compound	system	theory	remark	activation barrier (from an intermediate) [eV]	transition-state energy (relative to the separated reactants) [eV]	reverse barrier (from an intermediate) [eV]	overall barrier (largest rise from any state to a later one) [eV]
bare Ge(100) surface with buckled (asymmetric) dimers ordered p(2×2)	reaction MgCp2 → Mg(C5H5)* + C5H5* (dissociative adsorption), 1.28 nm² cell	RPBE//r2SCAN+rVV10	r2SCAN+rVV10 missed its lab check on barriers	1.00	1.13	0.30	1.13